DFT results

InSe2 (C2/m, monoclinic)
functional: r2SCAN's bands fitted to HSE06's (with spin-orbit coupling)
band gap of the bands used, in HSE06 with spin-orbit coupling: 0.87 eV

TiGeO4 (Cmmm)
functional: r2SCAN's bands fitted to HSE06's (with spin-orbit coupling)
band gap of the bands used, in HSE06 with spin-orbit coupling: 2.90 eV

Ca5Bi6O8Cl12 (Immm)
functional: r2SCAN's bands fitted to HSE06's (with spin-orbit coupling)
band gap of the bands used, in HSE06 with spin-orbit coupling: 3.80 eV

Zn4KP3 (R-3m, rhombohedral)
functional: r2SCAN's bands fitted to HSE06's (with spin-orbit coupling)
band gap of the bands used, in HSE06 with spin-orbit coupling: 1.14 eV

NaCd4P3 (R-3m)
functional: r2SCAN's bands fitted to HSE06's (with spin-orbit coupling)
band gap of the bands used, in HSE06 with spin-orbit coupling: 0.65 eV

AgInTeSe (Cc)
functional: r2SCAN's bands fitted to HSE06's (with spin-orbit coupling)
band gap of the bands used, in HSE06 with spin-orbit coupling: 0.81 eV

In2ZnCu2S5 (Cm, monoclinic)
functional: r2SCAN's bands fitted to HSE06's (with spin-orbit coupling)
band gap of the bands used, in HSE06 with spin-orbit coupling: 1.17 eV

Cd4HgTe5 (R3m, rhombohedral)
functional: r2SCAN's bands fitted to HSE06's (with spin-orbit coupling)
band gap of the bands used, in HSE06 with spin-orbit coupling: 0.75 eV

GaAlSb2 (I-42d), temperature: 900, bands: hse06, carriers: electrons, doping: 19
functional: r2SCAN's bands fitted to HSE06's (with spin-orbit coupling)
band gap of the bands used, in HSE06 with spin-orbit coupling: 1.20 eV

Ag2CdSiTe4 (I-42m), temperature: 900, bands: hse06, carriers: holes, doping: 19
functional: r2SCAN's bands fitted to HSE06's (with spin-orbit coupling)
band gap of the bands used, in HSE06 with spin-orbit coupling: 0.86 eV

CuYBaTe3 (Cmcm, orthorhombic)
functional: r2SCAN's bands fitted to HSE06's (with spin-orbit coupling)
band gap of the bands used, in HSE06 with spin-orbit coupling: 0.90 eV

NaAgGa2O4 (I-4)
functional: r2SCAN's bands fitted to HSE06's (with spin-orbit coupling)
band gap of the bands used, in HSE06 with spin-orbit coupling: 2.41 eV

ordered chalcopyrite SnZnP2
functional: r2SCAN's bands fitted to HSE06's (with spin-orbit coupling)
band gap of the bands used, in HSE06 with spin-orbit coupling: 1.66 eV

Ta2Se9 (P-1, triclinic)
functional: r2SCAN's bands fitted to HSE06's (with spin-orbit coupling)
band gap of the bands used, in HSE06 with spin-orbit coupling: 1.20 eV

SnZnF4 (P-1, triclinic)
functional: r2SCAN's bands fitted to HSE06's (with spin-orbit coupling)
band gap of the bands used, in HSE06 with spin-orbit coupling: 4.43 eV

chalcopyrite-type ZnSiP2
functional: r2SCAN's bands fitted to HSE06's (with spin-orbit coupling)
band gap of the bands used, in HSE06 with spin-orbit coupling: 2.00 eV